| Compound | Symmetry | Case | Theory | Remark | Result |
|---|---|---|---|---|---|
| one bromine atom replacing a host atom 3.4 Å beneath the (100) face of ferromagnetic nickel | - | - | BEEF-vdW on rescaled rev-vdW-DF2 geometries | the same calculation in rev-vdW-DF2 missed its lab check on pure metals | substitution energy (Br taken from gaseous HBr minus ½ H2, Ni returned to ferromagnetic solid Ni) 2.81 eV; segregation energy (from the like site 5.2 Å deep, negative if this site is favored) 0.01 eV |
| amorphous oxide of In and Ga in the atomic ratio 2:1 | - | 48 In atoms, undefected host, quenched structure no. 3 | LAK on r2SCAN geometries | such values missed their lab check, which had only other elements; a learned potential made the glass | mean size of the quadrupole coupling C_Q of ¹¹⁵In (over all) 188 MHz; mean size of the quadrupole coupling C_Q of ¹¹⁵In (over the 17 bonded to 5 O) 224 MHz; mean size of the quadrupole coupling C_Q of ¹¹⁵In (over the 30 bonded to 6 O) 169 MHz |
| amorphous 1:1:2 indium-gallium-zinc oxide | - | O atom (bonded to 1 In and 3 Zn at 1.94 to 2.15 Å), undefected host, quenched structure no. 8 | r2SCAN with semicore states | such values missed their lab check; a learned potential made the glass | quadrupole coupling C_Q of ¹⁷O 3.09 MHz |
| amorphous oxide of In and Ga in the atomic ratio 1:5 | - | Ga atom (bonded to 4 O; to 5 O without the defect; 3.10 Å from the defect) at interstitial H (charge -1; as a hydroxyl; nearest metals Ga at 2.3 Å, Ga at 2.6 Å, In at 2.7 Å, Ga at 2.8 Å and Ga at 3.1 Å) | LAK on r2SCAN geometries | such values missed their lab check; a learned potential made the glass; metals trap two of the electrons, and in HSE06 such forms are almost never as stable as charge +1 | quadrupole coupling C_Q of ⁷¹Ga 18.5 MHz |
| F_N near the interface of the SiO2-capped polar faces of GaN | - | depth 3.2 Å in the GaN, Ga-polar (0001) face against SiO2, interface 1 | TASK | one site in one model; a metastable level in HSE06; its depth differs with its charge; the same calculation in HSE06 missed its lab check | transition level above valence band of GaN (+2/+1) 2.46 eV; transition level above valence band of GaN (+1/0) 1.99 eV |
| polar orthorhombic (Pca21) Hf0.5Zr0.5O2 with La on 6.25% of the cation sites, compensating vacancies on 1.56% of the O sites and uncompensated vacancies on 1.56% of the O sites | - | stress-free, one quasi-random Hf15Zr15La2O62 cell, uniform polarization reversal with oxygen crossing the cation planes, through Pbcm | r2SCAN+rVV10 | an electronic state is unsure | mean travel of the anions relative to the cations 0.680 Å; effective charge of an anion over its travel -2.24 e |
| cristobalite-like GeSe2 | I-42d | substitutional iridium impurity at the germanium site | hybrid DFT (HSE06) | - | distance from the Ir atom to its nearest neighbour, Se (charge -3) 2.38 Å; displacement of the Ir atom from the lattice site (charge -3) 0.58 Å |
| cubic Cu | Fm-3m | Co_Cu-O_i pair, 4.04 Å pair in a 108-site cell, 1 host atom common to both first shells, O–Cu coordination number 6 | DFT (r2SCAN) | a lower filling of the d orbitals may be missing | magnetic moment of Co 1.87 μB; magnetic moment of O 0.00 μB |
| cubic MgZn3Se4 | P-43m | substitutional aluminum impurity at the magnesium site, ordered alloy, chemical potentials referenced to the elemental phases | hybrid DFT (HSE06) | not checked against measurements | formation energy with Fermi level in mid gap 0.47 eV; most stable charge with Fermi level in mid gap 1 e; formation energy with Fermi level at valence band top (charge +1) -0.84 eV |
| sphalerite ZnSe | - | substitutional copper impurity at the zinc site, minimum-energy configuration at every charge state | DD-r2SCAN | not checked against measurements | relaxation volume (charge 0) -3.2 Å³; slope of the formation energy with tensile biaxial strain in the (001) plane (charge 0, minimum over orientations) -35 meV/%; slope of the formation energy with tensile biaxial strain in the (001) plane (charge 0, maximum over orientations) 34 meV/%; slope of the formation energy with tensile strain under uniaxial stress along [110] (charge 0, minimum over orientations) -18 meV/%; slope of the formation energy with tensile strain under uniaxial stress along [110] (charge 0, maximum over orientations) 17 meV/% |
| a Si dangling bond (backed by three O) near the interface of SiO2 on Si(001) (model 3) | - | 3.6 Å into the amorphous SiO2 from interface 2, total charge 0, reaction: Si-H + NH3 → Si-NH2 + H2 | HISS + transition-state theory with a kT/h prefactor | one path at one site in one model; an end point may not be fully relaxed; the products have a lower arrangement; not checked against measurements | log10 of the zero-point-corrected reverse rate per second (at 125 °C) -10.2; log10 of the zero-point-corrected reverse rate per second (at 400 °C) -0.5 |
| orthorhombic Mo2C | Pbcn | vacancy-mediated migration of sodium, replacing molybdenum, paired with a molybdenum vacancy, with a < c < b | DFT (r2SCAN) | not checked against measurements | solute-vacancy binding energy (positive if they attract) 0.81 eV |
| CH2NC(ads) → CH2(ads) + CN(ads) on η2-phase CuAl(001), Al/Cu-terminated, Miller indices referred to axes b < c < a | - | - | r2SCAN+rVV10//rev-vdW-DF2 | not checked against measurements | reaction energy (each species adsorbed separately) -0.55 eV |
| amorphous Al2O3 with 7.2 OH per nm² | - | band of the symmetric Si-C stretch of CH3 bonded to Si (mixed with the Al-O stretch of O bonded to Al and Si; one mode per cell) at the reacting site after the step O-H* + SiMe3(NMe2) → O-SiMe3* + HNMe2, 1.1 nm² cell | DFT-PBEsol | such values missed their lab check in r2SCAN+rVV10; one small patch, and a learned potential made the glass; the product may have lower forms | harmonic wavenumber 637 cm-1 |
| gas-phase ion-pair formation e⁻ + HfH(NMe2)2 → HfH(NMe2)⁻ + NMe2⁺ (rearranged) + e⁻ | - | - | PBE0-D3(BJ)//ωB97X-D3(BJ) | not checked against measurements | thermochemical threshold energy at 0 K 9.66 eV |
| TiSi2 | Cmcm | Cl migration by the interstitial mechanism, on the way Cl takes a site of Si and pushes that atom out | DFT (r2SCAN) | not checked against measurements; one hop wasn't confirmed by a DFT saddle, so a barrier may be higher; reaching this path from the most stable site may cost more | migration barrier for diffusion in three dimensions (without zero-point energy) 1.45 eV; migration barrier for diffusion in three dimensions (with zero-point energy) 1.42 eV |
| fluorinated (001) surface of monoclinic HfO2 with a bridging F coverage of 7.6 nm⁻² | - | C atom (bonded to 3 C and Ru; one of 2 alike) of intact adsorbed Ru(EtCp)2, adsorbed at a surface density of 0.95 × 10¹⁴ per cm² | HSE06 ΔSCF on r2SCAN+rVV10 geometries | its lab check passed, but had no case like this; one of several forms of this termination; the surface is metastable, as it has a lower form | core-level C 1s binding energy (from the vacuum level of the adsorbate-free surface, calibrated to one measured line) 290.12 eV |
| amorphous oxide of In and Zn in the atomic ratio 1:1 | - | O atom (bonded to 2 In and 2 Zn; 3.62 Å from the defect) at interstitial H (charge -1; as a hydroxyl; nearest metals Zn at 2.3 Å, Zn at 2.5 Å, In at 2.8 Å, Zn at 3.3 Å and In at 3.3 Å) | DFT (r2SCAN) | such values missed their lab check; a learned potential made the glass; it may ionize in a larger cell; metals trap two of the electrons, and in HSE06 such forms are almost never as stable as charge +1 | quadrupole coupling C_Q of ¹⁷O -2.26 MHz; field-gradient asymmetry η 0.24 |
| OCHCHCO on Rh(100) | - | - | detailed balance with unit sticking on r2SCAN+rVV10//rev-vdW-DF2 | the same calculation in rev-vdW-DF2 missed its lab check on binding energies | log10 of the desorption rate constant in s⁻¹ (200 °C) -17.6; log10 of the desorption rate constant in s⁻¹ (300 °C) -11.2; log10 of the desorption rate constant in s⁻¹ (400 °C) -6.7 |
| α-quartz SiO2 | - | substitutional cadmium impurity at the silicon site, charge +1, spin 3/2, about C1 symmetry, nucleus: Cd with 5 O at 2.02 to 2.49 Å, part of the defect, 3.08 Å from the atom with the most spin | PBEsol on HSE06 geometries | a lower, rearranged state exists | net spin on the atom (in its Voronoi cell) 0.009 electrons |
| Si2N2O | Cmc21 | Al on Si's site next to O on N's site, charge +1, spin 1/2, about C1 symmetry, nucleus: Si with 1 O at 1.61 Å and 3 N at 1.70 to 1.78 Å, 1.78 Å from the atom with the most spin | hybrid DFT (HSE06) | - | net spin on the atom (in its Voronoi cell) -0.004 electrons; net s spin on the atom (in its PAW sphere) -0.003 electrons; net p spin on the atom (in its PAW sphere) -0.008 electrons; net d spin on the atom (in its PAW sphere) 0.002 electrons |
| hexagonal La2O3 | P-3m1 | Y on La's site next to interstitial O, charge -2, on the O site with 4 La at 2.37 to 2.45 Å | DFT (r2SCAN) | such values missed their lab check | initial-state O 1s binding-energy shift from the perfect crystal (one atom 1.1 Å from the defect's centre) -0.66 eV; initial-state O 1s binding-energy shift from the perfect crystal (one atom 1.9 Å from the defect's centre) -0.60 eV; initial-state O 1s binding-energy shift from the perfect crystal (one atom 3.1 Å from the defect's centre) -0.10 eV; initial-state O 1s binding-energy shift from the perfect crystal (one atom 3.3 Å from the defect's centre) -0.49 eV; initial-state O 1s binding-energy shift from the perfect crystal (one atom 3.4 Å from the defect's centre) -0.40 eV; initial-state O 1s binding-energy shift from the perfect crystal (one atom 4.4 Å from the defect's centre, the lower in value of 2 sorts there) -0.46 eV |
| in-plane Mo diffusion along the coincidence interface between Rh(111) and Si-terminated 3C-SiC(111) | - | near-coincidence 4:3 cell, rotated through 30°, SiC layer under 0.7% and 0.7% in-plane strain | DFT-PBEsol | the same calculation in r2SCAN missed its lab check; an idealized interface | energy of the substitutional Mo above the most stable state of Mo there 0.00 eV; energy of the pair of substitutional Mo and a vacancy on Rh sites above the most stable state of Mo there 1.49 eV |
| B diffusion along the Σ9 (221)[1-10] symmetric tilt grain boundary in fcc Ir | - | - | DFT (r2SCAN) | this method missed its lab check | energy of the substitutional B above the most stable state of B there 1.36 eV; energy of the interstitial B above the most stable state of B there 0.00 eV |